DFT results

1. a-InGaZnO4 (cooling rate 270 K/ps), O atom (bonded to 2 In, 1 Ga and 1 Zn at 1.83 to 2.21 Å), defect-free, quenched sample 1: LAK on r²SCAN geometries (remark: such values missed their lab check; a learned potential made the glass) ¹⁷O NMR quadrupolar coupling parameter C_Q -2.58 MHz